Calculated properties

| compound | symmetry | system | method | result | lab value |
|---|---|---|---|---|---|
| sodium (Na) | Im-3m, #229 | P = 8 GPa | r2SCAN | e-ph coupling constant 0.107; mean free path l_e of conduction electrons at 300 K 50.09 nm | Na (Im-3m) at ambient pressure: electron–phonon coupling constant 0.16 (recommended thermodynamic lambda) |
| ScCu2 | I4/mmm | - | PBEsol | bulk modulus B_0 115 GPa | - |